Simulation summary

compound	case	method	remark	Bader atomic charge Q of the attacked scandium centre [e]	Bader charge q(O) of the leaving atom [e]	Bader charge on the F atom of the molecule [e]	AIM charge on the hydrogen atom being transferred [e]
amorphous Sc2O3	reaction Sc-O + HF → Sc-F + H-O of one molecule with one Sc-O bond, at one 2.03 Å bond picked as typical, with the attacked Sc bonded to 6 O, and the leaving O to 4 Sc at angles of 92°, 98° and 119° to the bond, in the product	r²SCAN+rVV10	a learned potential made the glass; other bonds change too; the molecule falls apart with no barrier; the attacked bond doesn't fully break	2.08	-1.39	-0.82	0.64